Task: estimate the r2SCAN result for intermetallic In2Ga2Sn [C2/m].
Answer: In 5s projected DOS at the Fermi level (states/eV per In atom) 0.12, In 5p projected DOS at the Fermi level (states/eV per In atom) 0.25, Ga 4s projected DOS at the Fermi level (states/eV per Ga atom) 0.096, Ga 4p projected DOS at the Fermi level (states/eV per Ga atom) 0.26, Sn 5s projected DOS at the Fermi level (states/eV per Sn atom) 0.073 and Sn 5p projected DOS at the Fermi level (states/eV per Sn atom) 0.38

Q: What does r2SCAN give for intermetallic Zr2Ti2Zn [C2/c]?
A: The plasma frequency ωp is 1.67 eV, the root mean square (RMS) electron velocity on the Fermi surface is 1.48 ×10⁵ m/s, the product of electrical resistivity ρ and carrier mean free path λ is 28.1 ×10⁻¹⁶ Ω m², the plasma frequency along the direction where it is lowest is 1.54 eV, the largest principal plasma frequency is 1.87 eV and the ρλ product along the best axis is 22.3 ×10⁻¹⁶ Ω m².

Q: What does r2SCAN give for intermetallic Mg5PdAl [P4/mmm]?
A: The real permittivity ε′ at 633 nm is -21 and the imaginary permittivity ε″ at 633 nm is 23.

Task: estimate the r2SCAN result for SnLi2TeO6 [Pnn2].
Answer: energy offset between the first and second valence bands 0.10 eV

Q: What does r2SCAN give for yttrium iron phosphide (YFe4P2) [P42/mnm]?
A: The ΔHf is -0.6 eV per atom.

Task: estimate the r2SCAN result for intermetallic Cr2CoNi6 [Fmmm].
Answer: Cr 3d orbital occupancy per atom 5.1, occupied Cr 3d band centre relative to EF -2.25 eV, Co 3d orbital occupancy per atom 7.7, occupied Co 3d band centre relative to EF -2.69 eV, Ni 3d orbital occupancy per atom 8.8 and occupied Ni 3d band centre relative to EF -2.16 eV

Task: estimate the r2SCAN result for SrCaSn(PO4)2 [P21/m].
Answer: hole effective mass along the b axis 4.2 mₑ

Q: What does r2SCAN give for intermetallic CaAgGa4 [Cmcm]?
A: The plasma frequency ωp is 4.58 eV, the root mean square (RMS) electron velocity on the Fermi surface is 7.95 ×10⁵ m/s, the product of electrical resistivity ρ and carrier mean free path λ is 19.9 ×10⁻¹⁶ Ω m², the plasma frequency along the direction where it is lowest is 3.82 eV, the largest principal plasma frequency is 5.54 eV and the ρλ product along the best axis is 14.5 ×10⁻¹⁶ Ω m².

Task: estimate the r2SCAN result for NiPdGaAl [P4mm].
Answer: dNN(Ni–Ga) 2.49 angstrom, dNN(Ni–Al) 2.50 angstrom and dNN(Pd–Al) 2.62 angstrom

Task: estimate the r2SCAN result for Zn2SiSe4 [I-42m].
Answer: shear modulus of elasticity 24.8 GPa, elastic modulus 62.5 GPa, Poisson's coefficient ν 0.26, calculated density 4.69 g/cm³, modulus of hydrostatic compression 42.8 GPa and universal anisotropy factor AU 1.2

Task: estimate the r2SCAN+rVV10 result for C14H12F2O8Zn [C2/c].
Answer: ΔHf -0.7 eV per atom

Q: What does r2SCAN+rVV10 shifted to the HSE06 gap give for Ba2PtSe [P4/mmm]?
A: The theoretical absorption onset relative to the band gap is 0.02 eV, the absorption threshold for vertical transitions at α = 10 μm⁻¹ is 1.83 eV, the α_direct at λ = 589 nm is 14 per μm and the ideal solar conversion efficiency of a 0.5 micron thick PV cell without phonon-assisted absorption is 29.5 %.